According to r²SCAN linear response, Ac4NiMn3O12 (R-3) (transition: Curie) has a MFA Curie temperature from linear-response J_ij of 584 K. At the r²SCAN linear response level, SnCo5Mn2 (Amm2) (transition: Curie) shows a MFA Curie temperature from linear-response J_ij of 1827 K, a Curie-Weiss temperature from linear response of 1470 K, a linear-response magnon bandwidth W of 998 meV and a spin stiffness D from linear-response theory of 518 meV Å². According to r²SCAN linear response, Fe21NaO32 (C2) (transition: Curie) has a MFA Curie temperature from linear-response J_ij of 1306 K, a Curie-Weiss temperature from linear response of -1357 K and a spin stiffness D from linear-response theory of 1014 meV Å². According to r²SCAN linear response, manganese monoarsenide (P6_3/mmc) (transition: Curie) has a MFA Curie temperature from linear-response J_ij of 779 K, a Curie-Weiss temperature from linear response of 779 K and a linear-response magnon bandwidth W of 175 meV. Measurements on MnAs (NiAs type, P63/mmc) find a Curie-Weiss temperature of 270 K (approximate, from high-temperature NiAs-type region above 398 K).